AlPO4 (space group P2_1, no. 4); DFT-r2SCAN; elastic modulus c44 18.8 GPa; elastic modulus c55 24.6 GPa; elastic modulus c66 24.5 GPa; elastic modulus c15 9.1 GPa; elastic modulus c25 18.0 GPa; elastic modulus c35 -5.1 GPa
Ni12Mn3Ge (space group P4/mmm, no. 123); DFT-r2SCAN; average volume per atom 11.2 A^3/atom
Ga3Ir4Zr (space group P4/mmm, no. 123); DFT-r2SCAN; interband contribution to ε2 at 0.5 eV 35; interband contribution to ε2 at 0.75 eV 22; interband contribution to ε2 at 1 eV 18; interband contribution to ε2 at 1.25 eV 12; interband contribution to ε2 at 1.5 eV 11; interband contribution to ε2 at 2 eV 19
AlTl3Br6 (space group Cmc2_1, no. 36); r²SCAN+rVV10; closest Al–Br contact distance 2.29 Å; closest Tl–Br contact distance 3.01 Å
TmNiBi (space group F-43m); DFT-r2SCAN; formation enthalpy -0.76 eV atom⁻¹
PtSr (space group Cmcm, no. 63); DFT-r2SCAN; distance between nearest platinum atoms 2.74 Å; closest Sr–Pt contact distance 3.17 Å
SnLa3N (space group P6_3/mmc, no. 194); r²SCAN+rVV10; average volume per atom 26.5 A^3/atom
C10H10CoN12O2 (space group P2_1/c, no. 14); r²SCAN+rVV10; magnetic moment per atom 0.09 Bohr magnetons per atom